Calculated properties

bilayer of BiTeBr (Br-Bi-Te from the bottom) on BiTeBr (Te-Bi-Br from the bottom) in AbC BcA stacking, anion positions in capital letters, lowest atomic plane first / rev-vdW-DF2 (remark: not checked against measurements) / interlayer shear mode of rigid layers 11.4 cm-1 / interlayer breathing mode of rigid layers 21.3 cm-1